DFT results

CHF3 adsorbed on amorphous Si3N4 (NH2: 4.3 nm⁻², NH: 4.3 nm⁻²), molecularly adsorbed at 0.86 per nm² / r2SCAN+rVV10 (remark: one small patch, and a learned potential made the glass; the surface is metastable, as it has a lower form) / nearest nonbonded approach of adsorbate F to surface H: 2.21 angstrom / maximum change in C–F bond length upon adsorption: 0.019 angstrom / maximum change in C–H bond length upon adsorption: -0.005 angstrom